Simulation summary

Formula & Symmetry & Case & Functional & net spin moment [μB per atom] \\
\hline
CaCrF6 & R-3 & - & hybrid DFT (HSE06) & 0.25 \\
monoclinic CaFeOS & P2₁ & ε_biax = +2.4% in the (100) plane, all other strains zero & DFT-PBEsol & 0.00 \\